HISS+SOC predicts that InSb3STe2Se3 (Cm) (remark: doubtful: it includes the strain energy of another functional's geometry) has a formation energy referenced to the Cm phases of InSb3STe5 and InSb3SSe5 of 0.132 meV/atom.
r2SCAN+D3(BJ)-ATM predicts that InSb3STe3Se2 (Cm) has a formation energy referenced to the Cm phases of InSb3STe5 and InSb3SSe5 of -11.15 meV/atom.
optB88-vdW gives InSb3STeSe4 (Cm) (remark: doubtful: it includes the strain energy of another functional's geometry) a formation energy referenced to the Cm phases of InSb3STe5 and InSb3SSe5 of -0.803 meV/atom.